Computed values

Cs₂CrOF₃ (space group P2₁/m, No. 11); r2SCAN+rVV10; formation energy: -2.81 eV per atom
calcium cobalt osmium silicide CaCoOsSi₂ (space group I4̄m2, No. 119); DFT-r2SCAN; net magnetic moment: 0.00 μB per atom
beta-iron tetraphosphide (space group C2/c, No. 15); DFT-HSE06; theoretical least direct gap: 1.85 eV [lab value: FeP4 (monoclinic, P21/c): band gap = 0.32 eV (300 K, thermal gap, twice the resistivity activation energy, resistivity vs temperature)]
intermetallic IrBe₃ (space group Pm3̄n, No. 223); DFT-PBE; net magnetic moment: 0.00 μB per atom
HfZrIrGe (space group Pmmn); DFT-PBE; density: 11.80 g/cm³; energy above competing phases: 7 meV/atom; cohesive energy: 6.80 eV/atom; states at Fermi level: 0.59 per eV per atom
cesium thallium copper selenide CsTlCu₂Se₂ (space group P4mm, No. 99); AFQMC on cohesion (against r2SCAN); correction by AFQMC to the cohesive energy: 0.01 eV per atom
lithium uranate (space group Pbam, No. 55); DFT-r2SCAN; net magnetic moment: 0.00 μB per atom
Ca3As4 (space group Ibam); DFT-r2SCAN; net magnetic moment: 0.00 μB per atom
rubidium platinum silicide RbPt₄Si₄ (space group I4/m, No. 87); DFT-r2SCAN; volume: 18.4 Å³ per atom
sodium mercury fluoride NaHg₄F₅ (space group I4/mmm, No. 139); DFT-r2SCAN; net magnetic moment: 0.00 μB per atom
barium cadmium oxide Ba₂CdO₃ (space group Cmcm, No. 63); DFT-HSE06; theoretical least direct gap: 3.74 eV
LiB₆S₃ (space group R3̄, No. 148); DFT-PBE; density: 2.39 g/cm³; cohesive energy: 5.23 eV/atom
strontium lanthanum nickel oxide SrLaNiO₄ (space group Cmmm, No. 65); DFT-r2SCAN; energy to give off O2: 3.84 eV per molecule; mass that the first step gives off as O2: 1.6 %
TlAs2O6 (space group P-31m); DFT-r2SCAN; energy above competing phases: 56 meV/atom; states at Fermi level: 0.23 per eV per atom
thallium indium tin telluride TlInSnTe₄ (space group I4̄, No. 82); r2SCAN+rVV10; bulk modulus: 16 GPa
beryllium chromium fluoride Be₂CrF₆ (space group I4/m, No. 87), element: Cr; PBEsol+U+V (U and V by linear response); largest moment of an atom by PBEsol+U+V: 2.99 μB